Within r2SCAN meta-GGA, CuCr<sub>5</sub>Se<sub>8</sub> [F-43m] (biaxially strained by +2.4% in the (001) plane) is found to have a calculated VBM–CBM gap of 0.0 eV.

InGaTe<sub>3</sub> [P6<sub>1</sub>] was studied in B1WC, where its calculated VBM–CBM gap equals 1.6 eV.

LiLa2FeO6 [R-3] was studied in mBJ (remark: not the ground state), where its calculated VBM–CBM gap equals 1.5 eV.

CdSnS [P3m1] was studied in HSE12s, where its calculated VBM–CBM gap equals 0.0 eV.